Simulation summary

Q: What does PBEsol (partly with r2SCAN force constants) + T-matrix and Boltzmann transport give for Mo on C's site in 3C-SiC [F-43m] (charge +2, Mo relaxed off the site, no free-carrier scattering) (remark: the same calculation in r2SCAN missed its lab check on dopants that give free carriers; the defect's scattering is probably a little low; may not be converged in the phonon mesh; rough, as it's largely extrapolated to long waves; from a small supercell, whose images affect the defect strongly)?
A: The phonon thermal conductivity at 300 K and a defect density of 1 × 10²¹ cm⁻³ is 48.2 W/mK.

Task: estimate the r2SCAN + T-matrix and Boltzmann transport result for an As dopant on an Al site (As<sub>Al</sub>) in zinc blende aluminium phosphide (q = +2, n<sub>def</sub> = 1 × 10²⁰ cm⁻³, no scattering by free carriers) (remark: this method missed its lab check on dopants that give free carriers; the defect's scattering is probably a little low).
Answer: phonon thermal conductivity k<sub>ph</sub> at 300 K for a Casimir length of 20 nm 11.2 W/mK, phonon thermal conductivity k<sub>ph</sub> at 300 K for a Casimir length of 100 nm 23.3 W/mK and phonon thermal conductivity k<sub>ph</sub> at 300 K for a Casimir length of 1000 nm 40.4 W/mK

Q: What does HSE06 (partly with r2SCAN force constants) + T-matrix and Boltzmann transport give for an Er dopant on a Si site (Er<sub>Si</sub>) in zinc blende GeSi [F-43m] (ordered supercell, defect charge +1, Er displaced from the lattice site after relaxation, defect density 1e20 cm^-3, excluding scattering by free carriers) (remark: the same calculation in r2SCAN missed its lab check on dopants that give free carriers; rough, as its electronic state depends on the k-points; the real, disordered material conducts heat much less well)?
A: The κ<sub>lat</sub> at 300 K with the defects modeled as pure mass disorder is 48.0 W/mK and the lattice thermal conductivity at 300 K with defect scattering from force-constant changes only is 34.5 W/mK.

Q: What does r2SCAN + T-matrix and Boltzmann transport give for an As dopant on a N site (As<sub>N</sub>) in wurtzite aluminium nitride (charge state +2, 2 unpaired electrons, free-carrier scattering neglected, directionally averaged) (remark: this method missed its lab check on dopants that give free carriers; the defect's scattering is probably a little low; leaves out scattering by the defect's spin or reorientation; rough, as it's largely extrapolated to long waves; rough, as its electronic state depends on the k-points)?
A: The phonon thermal conductivity at 300 K and a defect density of 1 × 10²¹ cm⁻³ is 22.2 W/mK.